Computed values

Within DFT (r2SCAN), ordered Hf$_{0.5}$Zr$_{0.5}$Rh (Amm2, no. 38) is found to have a states at the Fermi level of 0.62 per eV per atom.